Within DFT-r2SCAN, La$_{2}$NiPt (P2$_{1}$/m, No. 11) is found to have a colour CIELAB (L*) of 78, a colour CIELAB (a*) of 1, a colour CIELAB (b*) of 0.00 and a colour CIELAB (C*) of 1. La$_{8}$IrCu$_{2}$ (C2/m, No. 12) was studied in DFT-r2SCAN, where its electrons per atom (filled shells, Cu 3d) equals 9.6 and its band centre from the Fermi level (filled shells, Cu 3d) equals -3.25 eV. Within DFT-r2SCAN, Y2RhPd (Pmc21) is found to have a mean Bader basin volume (Y) of 15.9 Å³, a mean Bader basin volume (Rh) of 27.8 Å³ and a mean Bader basin volume (Pd) of 27.0 Å³. Within r2SCAN+rVV10, Rb$_{4}$Sm$_{3}$PuS$_{8}$ (R$\bar{3}$m, No. 166) is found to have an electron density of states mass of 8.7 m_e, an effective density of conduction states at 300 K of 6.5e+20 per cm³, a distance to the next conduction band of its spin of 0.03 eV, a distance to the conduction bottom of the other spin of 0.34 eV, a hole density of states mass of 12 m_e and an effective density of valence states at 300 K of 1.1e+21 per cm³. Cu$_{2}$AuAlS$_{4}$ (I$\bar{4}$2m, No. 121) was studied in DFT-r2SCAN, where its hydrostatic bulk modulus equals 86.4 GPa. ScSBr (Pmmn) was studied in DFT-HSE06, where its theoretical least direct gap equals 3.10 eV and its theoretical band gap with spin-orbit coupling equals 3.03 eV. Cr$_{2}$Rh$_{3}$Ir$_{3}$ (Pm, No. 6) was studied in DFT-r2SCAN, where its sizes of spin moments (with spin-orbit coupling, Cr) equals 2.32 μB. MgTiPt2 (P4/mmm) was studied in DFT-r2SCAN, where its volume equals 15.5 Å³ per atom.